Computed values

formula  case  functional  remark  mean effective coordination number of Al  mean bond length of Al [Å]  mean Bader charge of Al [e]  mean change in the bond vectors far from the dopants [Å]
wurtzite GaN (10-10) slab model (space group P63mc, 6 cation layers, no substrate)  2×1 cell with bare faces: 1 Al substituted for Ga, 33 Å² cell, dopant layer = 2nd cation layer from the surface  r2SCAN+rVV10  not checked against measurements  4.0  1.890  2.41  0.00